First-principles data

When Se substituting for I in Sr4AuN2I (R-3m) (1 in 4) is calculated with r²SCAN, the net spin moment of the cell is 1 μB and the largest spin moment on one atom is 0.252 μB. When a Ti-on-W substitution in Ba2WO5 (Pnma) (1 in every 4 substituted) is calculated with PBEsol, the net spin moment of the cell is 2 μB and the largest spin moment on one atom is 0.692 μB.